Task: estimate the DFT (r2SCAN) result for a Li substitutional on Al in Ga3AlP4 (P-43m, #215) (atomically ordered alloy).
Answer: shortest Li–Ga separation, defect charge +4 2.45 Å, Li off-site displacement, q = +4 2.44 Å, shortest Li–P separation, defect charge -1 2.36 Å, Li off-site displacement, q = -1 0.02 Å, shortest Li–P separation, defect charge -2 2.35 Å and Li off-site displacement, q = -2 0.01 Å